Calculated properties

Within HSE06+D3, Sn$_\text{Si}$ in SiSe$_{2}$ (space group Ibam) (x_Sn = 6.25%) is found to have a lattice constant a of 5.909 Å, a lattice constant b of 10.42 Å, a lattice constant c of 5.907 Å, a mean distance from the doped site to its 4 nearest neighbours of 2.513 Å and a change in volume per atom of 1.225 %.
Within DFT (r2SCAN), In$_\text{Sn}$ in calcium tin antimonide (Ca$_{5}$Sn$_{2}$Sb) (space group Fmmm) (substituted fraction x = 1/8) is found to have a lattice constant a of 11.58 Å, a lattice constant b of 11.58 Å, a lattice constant c of 14.97 Å, a mean distance from the doped site to its 9 nearest neighbours of 3.192 Å and a change in volume per atom of 0.332 %.
Mo$_{2}$IrRh intermetallic (space group Pmm2) was studied in DFT (r2SCAN), where its lattice constant a equals 2.747 Å, its lattice constant b equals 4.419 Å and its lattice constant c equals 4.814 Å.
tungsten titanium silicide (W$_{3}$Ti$_{5}$Si$_{8}$) (space group Pmm2) was studied in DFT (r2SCAN), where its lattice constant a equals 2.973 Å, its lattice constant b equals 16.00 Å and its lattice constant c equals 4.967 Å.